Simulation summary

Compound & Symmetry & System & Functional & Remark & Result \\
\hline
Ga2AlPAs2 & Imm2 & +0.5% biaxial strain in the (001) plane & mBJ & - & hole mass (harmonic mean over directions) 0.279 m_e \\
PtCoNi$_{6}$ & P4/mmm, No. 123 & - & MACE-MPA-0 (machine-learned potential) & - & elastic constant C44 130.7 GPa; Poisson's ratio (Hill average) 0.304; longitudinal speed of sound in a polycrystal 5.726 km/s; transverse speed of sound in a polycrystal 3.040 km/s; elastic Debye temperature 446.6 K \\
Mg$_{6}$S$_{5}$Se & P3m1, No. 156 & - & PBE+D3(BJ) & doubtful: it includes the strain energy of another functional's geometry & formation energy -1.43 eV/atom \\
ordered Sc$_{2}$S$_{1.5}$Se$_{1.5}$ & - & free-standing 2D crystal & vdW-DF2 & - & ionization potential 6.75 eV \\
HfSSe & P3m1 & -4.5% uniaxial strain along [0001], other dimensions held & GW (G0W0 from PBE) & - & calculated band gap 1.10 eV \\
IrCu & P-6m2 & on the lattice of CoCu & BLYP & - & calculated band gap 0.00 eV \\
MgBe$_{2}$As$_{2}$ & P-3m1, No. 164 & - & revPBE & - & lowest optical phonon at the zone centre (negative if imaginary) 93.36 cm⁻¹ \\
Sr$_{3}$LaTaAl$_{3}$O$_{12}$ & Amm2, No. 38 & +0.8% [100] uniaxial strain & DFT (PBEsol) & - & volume 11.5 Å³/atom \\
HfZr$_{5}$N$_{6}$ & C2/m, No. 12 & +1.5% [001] uniaxial strain & DFT (PBE) & - & lattice constant a 5.587 Å; lattice constant b 9.687 Å; lattice constant c 5.689 Å; density 8.229 g/cm³; mean distance to the nearest neighbour 2.278 Å; shortest distance from N to its first shell of neighbours 2.264 Å \\
cubic CsPbCl$_{3}$ & Pm-3m, No. 221 & - & DFT (PBEsol) & - & hole mass (harmonic mean over directions) 0.178 m_e \\
Pb2RuZrO6 & I4/m & - & RPBE & - & density of states within about 0.2 eV of the Fermi level 0.283 states/eV per atom; spin polarisation near the Fermi level -89.78 %; largest spin moment on one atom 1.331 μB \\
Ti5Te2Se2 & C2/m & -3.6% biaxial strain in the (100) plane & DFT (PBEsol) & - & longest distance from Te to its first shell of neighbours 2.909 Å; strain normal to the (100) plane 2.961 % \\
ordered Hf$_{0.75}$Zr$_{0.25}$O$_{2}$ & P-4m2, No. 115 & +1.6% (110) biaxial strain & HSE06@PBE & - & calculated band gap 6.39 eV \\
ordered Ta$_{0.25}$Nb$_{0.75}$N & C2, No. 5 & ordering with C2 symmetry, 44% of pairs unlike & LDA (VWN) & doubtful: it includes the strain energy of another functional's geometry & energy relative to the C2 order with 50% unlike pairs -0.721 meV/atom \\
ordered In$_{0.25}$Ga$_{0.25}$Al$_{0.5}$Sb & P-4m2, No. 115 & - & r2SCAN meta-GGA & without LO-TO splitting & highest zone-center phonon 328 cm-1 \\
In3Al3N4As2 & P3m1 & - & MACE-MPA-0 (machine-learned potential) & - & bulk modulus 100 GPa \\